[WC] PdFe in Pm-3m (remark: not the ground state): density of states within about 0.2 eV of the Fermi level = 1.472 states/eV per atom, mean Fermi velocity = 2.782 10⁵ m/s, spin polarisation near the Fermi level = -82.50 %, largest spin moment on one atom = 3.092 μB [experiment: PdFe (CuAuI type, P4/mmm): ordered moment = 2.85 μB (for Fe)]